r²SCAN+rVV10 predicts that single Co atom on free-standing ML 1H-MoTe2 with one empty Te column (where the atom settles on the sheet) has a Co Bader charge of 0.15 e, a Hirshfeld-partitioned spin magnetization on Co of 2.04 Bohr magnetons, a net spin magnetization of 3 Bohr magnetons and a distance of closest approach between Co and Mo atoms of 2.52 Å. r²SCAN on r²SCAN+rVV10 geometries predicts that a surface Co atom (bonded to H and 9 Co; level with the adsorbate-free surface's top heavy atom; one of 3 alike) beside reacted HCl (split into Cl (on Co) and H (on Co)) on bare Co(0001) (coverage 1.19 per nm²) (remark: other products may be lower) has a Bader atomic charge q(Co) in the electronic ground state of 0.06 e, a q_Bader(Co) with the core hole (hole charge included) of -0.05 e, a ground-state μ_spin(Co) of 1.78 Bohr magnetons and a spin magnetic moment localised on the cobalt site with the core-level vacancy present of 0.47 Bohr magnetons. r2SCAN gives a single Co atom inserted into an organosilicate glass network (SiCOH) with a 2:3 ratio of methyl groups to Si atoms (in the 0 charge state, mean over the most stable site of each cell) (remark: the glass is a bond-switching model) a Co Bader charge of 0.94 e and a net spin magnetization of 3 Bohr magnetons. r2SCAN gives migration of the cobalt interstitial in Ta4N5 [No. 87] a Bader charge on Co at the saddle point of 0.60 e, a magnetic moment of Co at the transition state of 1.37 Bohr magnetons, a transition-state relaxation volume of 12.5 Å³, a shortest Co-N interatomic distance at the saddle point of 1.94 Å and a shortest Co-Ta interatomic distance at the saddle point of 2.50 Å. r²SCAN on r²SCAN+rVV10 geometries predicts that a surface Co atom (bonded to 7 Si, and to Zr of the adsorbate; 0.6 Å below the adsorbate-free surface's top heavy atom; one of 3 alike) beside intact adsorbed Zr(NEtMe)4 on bare CoSi2(111), ending in a Si-Co-Si trilayer (coverage 0.91 per nm²) has a Bader atomic charge q(Co) in the electronic ground state of -1.14 e and a q_Bader(Co) with the core hole (hole charge included) of -0.86 e. r²SCAN+rVV10 gives single Co atom on S-deficient freestanding monolayer 1T-PtS2, one S atom removed from the top surface (adsorbed from above) a Co Bader charge of 0.60 e, a Hirshfeld-partitioned spin magnetization on Co of 1.82 Bohr magnetons, a net spin magnetization of 1 Bohr magnetons and a distance of closest approach between Co and Pt atoms of 2.40 Å. r2SCAN predicts that migration of the cobalt interstitial in Nb2N (diniobium nitride) [No. 162] has a Q_Bader(Co), lowest-energy state of -1.03 e, a μ(Co) in the lowest-energy state of 0.0 Bohr magnetons, a relaxation volume in the lowest-energy state of 10.2 Å³, a closest Co-Nb contact in the lowest-energy structure of 2.30 Å and a closest Co-N contact in the lowest-energy structure of 2.58 Å. r2SCAN predicts that Co migration by the vacancy mechanism in TiC [Fm-3m] (on Ti's site, paired with a vacancy of Ti) has a Bader charge on Co at the saddle point of 0.71 e, a magnetic moment of Co at the transition state of 0.91 Bohr magnetons, a transition-state relaxation volume of 3.1 Å³ and a shortest Co-C interatomic distance at the saddle point of 1.94 Å. r2SCAN predicts that cobalt on the silicon site in NiSi (nickel monosilicide) [No. 62] has a net Bader charge of cobalt of 0.26 e, a local magnetic moment on Co of 1.86 Bohr magnetons, a defect relaxation volume of -0.4 Å³, a shortest cobalt-nickel distance of 2.38 Å and a shortest cobalt-silicon distance of 2.53 Å. r2SCAN predicts that migration of the cobalt interstitial in TaB2 (tantalum diboride) [No. 191] has a Bader charge on Co at the saddle point of -0.47 e, a magnetic moment of Co at the transition state of 0.0 Bohr magnetons, a transition-state relaxation volume of 17.5 Å³, a shortest Co-B interatomic distance at the saddle point of 1.92 Å and a shortest Co-Ta interatomic distance at the saddle point of 2.09 Å. r2SCAN gives interstitial Co in amorphous Al2O3 (in the 0 charge state, mean over the most stable site of each cell) (remark: a learned potential made the glass) a Co Bader charge of 0.07 e and a net spin magnetization of 1.5 Bohr magnetons. r2SCAN gives migration of the cobalt interstitial in Mo2C (dimolybdenum carbide) [No. 60] (axes a < c < b) a Bader charge on Co at the saddle point of -0.10 e, a magnetic moment of Co at the transition state of 0.0 Bohr magnetons, a transition-state relaxation volume of 11.9 Å³, a shortest Co-C interatomic distance at the saddle point of 1.98 Å and a shortest Co-Mo interatomic distance at the saddle point of 2.15 Å.